Calculated properties

Crystal & Space group & System & Theory & Average volume per atom [Å³ per atom] \\
\hline
WNbO4 & Cmmm & +3% biaxial strain in the (001) plane & PET-MAD-S 1.6 (machine-learned potential) & 11.9 \\
SiGa & F$\bar{4}$3m & - & DFT-PBEsol & 21.7 \\